Simulation summary

Calculations on the reaction CHCHCHCHCCHCH* + O* → CHCHCCHCHCHC* + OH* on Rh(100) with optB88-vdW//rev-vdW-DF2 (remark: the same calculation in rev-vdW-DF2 missed its lab check) yield an E_TS − E_IS, with the reactants adsorbed separately as the initial state of 0.88 eV. With optB88-vdW//rev-vdW-DF2, we obtain for the reaction NH* + O* → OH* + N* on Ir(100) (remark: the same calculation in rev-vdW-DF2 missed its lab check) an E_TS − E_IS, with the reactants adsorbed separately as the initial state of 0.46 eV.